With DFT-r2SCAN, we obtain for CaRuO4 (space group Pbcn) a max. atomic moment of 0.84 μB, a net magnetization of 0.00 T and an energy of the lowest non-ferromagnetic order relative to the ferromagnetic state of -18 meV per magnetic atom.